First-principles data

Formula; System; Functional; Remark; Quadrupole coupling C_Q of ¹⁷O [MHz]
InGaZnO₄ in a low-density amorphous state at 5.24 g/cm³; O atom (bonded to 2 In and 2 Zn at 1.95 to 2.21 Å), defect-free, quenched sample 4; HSE06 on r2SCAN geometries; "such values missed their lab check; a learned potential made the glass"; -2.22